DFT results

## Zn$_6$Mg$_2$Cs$_2$As$_5$P [Fmm2, orthorhombic]
HSE06 results
remark: doubtful: it includes the strain energy of another functional's geometry
CsMgZn$_3$As$_3$–CsMgZn$_3$P$_3$ mixing energy (Pmm2 endmembers as reference): -0.192 meV/atom